First-principles data

Compound  Symmetry  System  Functional  Minimum optical phonon frequency ω_min at the Γ point (imaginary modes negative) [1/cm]
WMoS2Se2  P-6m2  +1% biaxial strain in the (0001) plane  PET-OMAD-S+D3(BJ) (machine-learned potential)  35.53
gamma-CuTi-type ZrAg  -  -  DFT-PBE  120.7